Calculated properties

We ran mBJ on ordered Mg$_{0.5}$Cd$_{0.25}$Hg$_{0.25}$Te in Cm, no. 8 ((001)-plane biaxial strain: -0.75%) and found that its m$_e$* is 0.20 m0.
We ran AM05 on ordered Ga$_{0.5}$Al$_{0.5}$As in Pmc2$_1$, no. 26 (remark: doubtful) and found that its m$_e$* is 0.09 m0.
When cubic ZrCoF$_6$ in Fm$\bar{3}$m, no. 225 is calculated with LDA, the net spin moment is 0.38 μ_B/atom.
When WSSe in P$\bar{3}$m1, no. 164 is calculated with LDA, the bulk modulus is 63 GPa.
When ZrSi$_5$Ge$_6$ in Pmm2, no. 25 is calculated with PET-OMAD-S (machine-learned potential) (remark: without LO-TO splitting), the maximum zone-center phonon frequency (no LO-TO splitting) is 386 cm⁻¹.
We ran PBE on a freestanding sheet of ScIn$_2$SbSe$_2$Te$_4$ and found that its calculated direct band gap is 0.390 eV.
When SnInAg$_9$Sb in P4mm, no. 99 is calculated with r2SCAN+rVV10, the density of states within about 0.4 eV of the Fermi energy is 0.298 states/eV per atom.
We ran PET-OMat-S (machine-learned potential) on NiPtCoMn in Pmmm, no. 47 and found that its polycrystalline shear modulus in the Voigt-Reuss-Hill approximation is 97.18 GPa, its Young's modulus (Voigt–Reuss–Hill average) is 229.0 GPa, its Hill-averaged Poisson ratio is 0.178, its polycrystalline longitudinal elastic wave velocity v$_l$ is 4.511 km s⁻¹, its transverse sound velocity v$_t$ of the polycrystalline aggregate is 2.823 km s⁻¹ and its Debye temperature from elastic constants is 398.7 K.
Measurements on CdS (P63mc) find an electron mass of 0.2 m_e (0 K). When wurtzite CdS in P63mc is calculated with PBEsol, the m$_e$* is 0.12 m0.
We ran PBE on ordered Ga$_{0.5}$Al$_{0.5}$P in R3m, no. 160 (remark: without LO-TO splitting) and found that its maximum zone-center phonon frequency (no LO-TO splitting) is 426 cm⁻¹.
When Mg2GeSiN4 in Pc is calculated with GLLB-SC, the hole conductivity effective mass (directional harmonic mean) is 1.977 m0.
We ran r2SCAN on anatase-type SnO$_2$ and found that its energy difference ΔE with respect to the C2221 phase is -404.2 meV atom⁻¹.
When ordered Al$_{0.75}$In$_{0.25}$ in Pm$\bar{3}$m, no. 221 ((111)-plane biaxial strain: -0.75%) is calculated with MACE-MPA-0 (machine-learned potential), the frequency of the lowest Γ-point optical mode (negative values denote imaginary frequencies) is 100.0 cm⁻¹.
When Co4Ta2Nb2Si7 in I4/mmm is calculated with PBE, the net spin moment is 0.00 μ_B/atom.
When CuRu$_2$ in Fm$\bar{3}$m, no. 225 is calculated with PBEsol, the density of states within about 0.2 eV of the Fermi energy is 1.463 states/eV per atom and the average v$_F$ is 3.571 10⁵ m/s.
When MnSb2Se4 in C2/m (spins alternating (001) planes) is calculated with HSE03, the calculated direct band gap is 1.171 eV and the maximum local spin moment is 4.476 μ_B.